Al3BS6 (space group P1, No. 1)
functional: r2SCAN
density: 2.39 g/cm³
energy above competing phases: 64 meV/atom
cohesive energy: 4.46 eV/atom

PdTeS (space group Pca2_1, No. 29)
functional: PBEsol
density: 6.92 g/cm³
states at Fermi level: 0.30 per eV per atom